First-principles data

Task: estimate the r²SCAN+U result for PaPu₂F₁₂ [C2/m].
Answer: net spin moment (with spin-orbit coupling) 8.66 μB per formula unit